Crystal  System  Functional  Remark  Smallest-magnitude principal value of the ⁶⁹Ga hyperfine tensor [MHz]  Gallium-69 hyperfine parameter along the principal axis of second-strongest coupling [MHz]  Largest-magnitude principal value of the ⁶⁹Ga hyperfine tensor [MHz]
gallium(III) nitride (GaN)  complex of B at the Ga position and Mn at the Ga position, charge -1, spin 5/2, about C1 symmetry, nucleus: Ga with 4 N at 1.90 to 1.97 Å, 3.2 Å from the atom with the most spin  HSE06  the isotropic part lacks core polarization  7.07  7.91  9.12